VASP (PBEsol) predicts that zinc-doped GaSb with a dopant concentration of 10^16.1 cm⁻³, annealed at 400 °C after growth at 700 °C, an anion share of 0.75 and a hydrogen partial pressure of 10^−1 bar has a log10 of the p-type carrier density in 1/cm³ of 19.36, an acceptor binding energy of 0.0105 eV, a log10 of the solubility limit in cm⁻³ of 20.75 and a chemical potential excess over saturation of -1.41 eV.

Our DFT code (r2SCAN) predicts that Ge, doped with 10^19.9 cm⁻³ Ga, grown at 575 °C has a log10 of the p-type carrier density in 1/cm³ of 19.90 and a chemical potential excess over saturation of -0.512 eV.